Simulation summary

Rb2Si5O11 (C2), (001) surface | r2SCAN+rVV10 | E_vac − E_VBM: 5.60 eV
YTiNbO6 (Cm) | r2SCAN meta-GGA | computed electronic band gap: 3.94 eV